crystal	symmetry	case	theory	remark	result
HfZrTiS6	P3m1	-1.5% uniaxial strain along [11-20]	PET-OMat-S+D3(BJ) (machine-learned potential)	-	energy relative to the unstrained cell 1.826 meV/atom; uniaxial stress, positive in tension -1.919 GPa
Al2Se5	I4/m	-1% biaxial strain in the (001) plane	PET-MAD-S 1.6 (machine-learned potential)	-	energy relative to the unstrained cell 0.683 meV/atom; mean in-plane stress, positive in tension -0.446 GPa
rock-salt CaO	Fm-3m	-0.8% biaxial strain in the (111) plane	PBEsol	-	energy relative to the unstrained cell 1.347 meV/atom; mean in-plane stress, positive in tension -2.014 GPa
hafnon (hafnium(IV) silicate)	-	biaxially strained by -1% in the (100) plane	PBEsol	-	energy relative to the unstrained cell 3.808 meV/atom; mean in-plane stress, positive in tension -5.772 GPa
Mg3TaN3	Cmcm	biaxially strained by -1% in the (100) plane	r2SCAN	-	energy relative to the unstrained cell 1.067 meV/atom; mean in-plane stress, positive in tension -1.320 GPa
Rb2K3AgO2Te	Pmm2	biaxially strained by +2% in the (100) plane	r2SCAN	-	energy relative to the unstrained cell 3.932 meV/atom; mean in-plane stress, positive in tension 0.951 GPa
Mo2SSeTe2	R3m	+2.4% biaxial strain in the (0001) plane, other dimensions held	rVV10	-	energy relative to the unstrained cell 14.29 meV/atom; mean in-plane stress, positive in tension 3.970 GPa
zirconium trisulphide	P2_1/m	+3% [010] uniaxial strain, lateral dimensions fixed	r2SCAN+D3(BJ)	-	energy relative to the unstrained cell 8.787 meV/atom; uniaxial stress, positive in tension 4.370 GPa
Cd4Zn3S6Se	R3m	biaxially strained by -0.5% in the (0001) plane	r2SCAN	-	energy relative to the unstrained cell 0.388 meV/atom; mean in-plane stress, positive in tension -0.542 GPa
orthorhombic lanthanum scandium oxide	Pnma	+1.6% biaxial strain parallel to (001), zero out-of-plane strain	SevenNet-0 (machine-learned potential)	-	energy relative to the unstrained cell 6.994 meV/atom; mean in-plane stress, positive in tension 4.972 GPa
zinc metavanadate	C2	sheared by +5.4% between the [010] and [001] axes	PET-MAD-S 1.6 (machine-learned potential)	doubtful	energy relative to the unstrained cell 4.300 meV/atom; shear stress 1.880 GPa
Cu2Al2SeSTe2	C2	+1.5% uniaxial strain along [010]	SevenNet-0+D3(BJ) (machine-learned potential)	-	energy relative to the unstrained cell 0.583 meV/atom; uniaxial stress, positive in tension 0.554 GPa
Cd3Se2Te	P3m1	biaxially strained by +1.5% in the (0001) plane	SevenNet-0 (machine-learned potential)	-	energy relative to the unstrained cell 2.402 meV/atom; mean in-plane stress, positive in tension 0.788 GPa
In3Ga2P2Sb3	C2	+1.6% biaxial strain in the (010) plane	r2SCAN+D3(BJ)	-	energy relative to the unstrained cell 3.765 meV/atom; mean in-plane stress, positive in tension 1.315 GPa
GeSi2	P-3m1	biaxially strained by +0.5% in the (0001) plane	Tersoff (force field)	-	energy relative to the unstrained cell 0.661 meV/atom; mean in-plane stress, positive in tension 1.011 GPa
tungsten dinitride	P-6m2	biaxially strained by +2.4% in the (10-10) plane	PET-OMAD-S (machine-learned potential)	-	energy relative to the unstrained cell 25.83 meV/atom; mean in-plane stress, positive in tension 17.71 GPa